First-principles data

Compound & Space group & System & Theory & Remark & Result \\
\hline
AlN & - & S–vacancy complex (SN–VN), charge 0, atom: S with 4 Al at 2.21 to 2.31 Å, part of the defect & PBEsol ΔSCF on r2SCAN geometries & such values missed their lab check, which had only other elements & core-level S 2p binding-energy shift (relative to S on N's site at charge +1) -0.57 eV \\
monoclinic ZrO$_{2}$ & - & S substituting for O (SO), charge +2, on the O site with 3 Zr at 2.05 to 2.16 Å, atom: S with 1 O at 1.70 Å and 4 Zr at 2.52 to 3.33 Å, part of the defect & HSE06 ΔSCF on r2SCAN geometries & such values missed their lab check, which had only other elements & core-level S 2p binding-energy shift (relative to S on O's site at charge 0) 3.19 eV \\
diamond cubic Si & Fd-3m & S on Si's site next to S on Si's site, charge +2, atom: S with 3 Si at 2.29 Å, part of the defect & PBEsol ΔSCF on r2SCAN geometries & such values missed their lab check, which had only other elements; one k-point can split like atoms by about 0.3 eV; less sure, as charge may have moved towards the hole & core-level S 2p binding-energy shift (relative to S on Si's site at charge 0) 0.55 eV \\
tungstenite (WS$_{2}$) & P6$_{3}$/mmc & C–C complex (CS–CS), 2H polytype, at the measured lattice, charge 0, atom: S with 3 W at 2.40 Å, 3.2 Å from the defect & r2SCAN ΔSCF & such values missed their lab check, which had only other elements & core-level S 2p binding-energy shift (relative to the perfect crystal) -0.22 eV; initial-state part of the S 2p shift (relative to the perfect crystal) -0.17 eV; final-state (screening) part of the S 2p shift (relative to the perfect crystal) -0.05 eV \\
beta-Si3N4 & P63/m & S on N's site, charge -3, on the N site with 3 Si at 1.73 to 1.74 Å, atom: S with 2 Si at 2.20 to 2.27 Å and 4 N at 2.64 to 2.81 Å, part of the defect & HSE06 ΔSCF on r2SCAN geometries & such values missed their lab check, which had only other elements & core-level S 2p binding-energy shift (relative to S on N's site at charge +1) -4.97 eV \\
molybdenite (MoS$_{2}$) & P6$_{3}$/mmc & molybdenum–sulfur divacancy (VMo–VS), 2H polytype, at the measured lattice, charge 0, atom: S with 2 Mo at 2.35 to 2.36 Å, 2.5 Å from the defect & PBEsol ΔSCF on r2SCAN geometries & such values missed their lab check, which had only other elements & core-level S 2p binding-energy shift (relative to the perfect crystal) -1.08 eV \\
single-layer WS$_{2}$ with an amorphous HfO$_{2}$ overlayer & - & S atom (bonded to 3 W at 2.39 to 2.40 Å; 1.6 Å into the monolayer WS2 from the interface) in a stack & r2SCAN ΔSCF on HSE06+D3(BJ) geometries & atoms' shifts narrowly missed their lab check; one small model of the interface & core-level S 2p binding-energy shift (relative to the mean line inside the monolayer WS2) 0.01 eV \\
β-Ga2O3 & C2/m & S on O's site next to interstitial O, charge 0, on the O site with 3 Ga at 1.84 to 1.94 Å, atom: S with 1 O at 1.55 Å and 3 Ga at 2.25 to 2.30 Å, part of the defect & PBEsol ΔSCF on r2SCAN geometries & such values missed their lab check, which had only other elements & core-level S 2p binding-energy shift (relative to S on O's site at charge 0) 2.34 eV \\
quartz (SiO$_{2}$) & P3$_{2}$21 & S–O complex (S$_\text{O}$–O$_\text{i}$), charge -2, atom: S with 1 Si at 1.97 Å, part of the defect & HSE06 ΔSCF on r2SCAN geometries & such values missed their lab check, which had only other elements & core-level S 2p binding-energy shift (relative to S on O's site at charge 0) -4.10 eV \\
monoclinic HfO$_{2}$ & P2$_{1}$/c & S–F complex (S$_\text{O}$–F$_\text{i}$), charge -1, on the O site with 3 Hf at 2.04 to 2.14 Å, atom: S with 4 Hf at 2.41 to 2.73 Å, 1 F at 2.61 Å and 9 O at 2.61 to 3.06 Å, part of the defect & PBEsol ΔSCF on r2SCAN geometries & such values missed their lab check, which had only other elements & core-level S 2p binding-energy shift (relative to S on O's site at charge 0) -0.29 eV \\
single-layer MoS$_{2}$ with an amorphous HfO$_{2}$ overlayer & - & S atom (bonded to 3 Mo at 2.38 to 2.39 Å; 1.6 Å into the monolayer MoS2 from the interface) in a stack & r2SCAN ΔSCF on HSE06+D3(BJ) geometries & atoms' shifts narrowly missed their lab check; one small model of the interface & core-level S 2p binding-energy shift (relative to the mean line inside the monolayer MoS2) 0.00 eV \\
single-layer MoS$_{2}$ with an amorphous Al$_{2}$O$_{3}$ overlayer & - & S atom (bonded to 3 Mo at 2.38 to 2.40 Å; 3.2 Å from the defect's centre; 1.5 Å into the monolayer MoS2 from the interface) at an O dangling bond (backed by one Al) (charge -1; 1.3 Å into the amorphous Al2O3 from the interface) in a stack & r2SCAN ΔSCF on HSE06+D3(BJ) geometries & atoms' shifts narrowly missed their lab check; one small model of the interface & core-level S 2p binding-energy shift (relative to the mean line inside the monolayer MoS2 without the defect) -0.08 eV \\